Simulation summary

Calculations on one impact of a neutral 25 eV Kr atom on amorphous SiO₂ with free OH at a surface density of 1.4 groups/nm² (incident along the normal, aimed at a point 0.1 Å from the highest Si atom, on a line that passes 1.28 Å from O at the top and 1.96 Å from H 0.1 Å above the top, slab at 0 K, at the moment of the greatest force on the projectile) with r²SCAN (remark: not checked against measurements; one trajectory, not a mean; a learned potential made the glass) yield an E_pot relative to the resting slab plus the isolated projectile of 10.78 eV.